First-principles data

ordered In0.25Al0.75As (space group P-43m, no. 215), substitutional Zn on the In site, an ordered alloy; DFT-r2SCAN; nearest-neighbor Zn-As distance (charge state -1): 2.46 Å; off-center displacement of Zn (charge state -1): 0.01 Å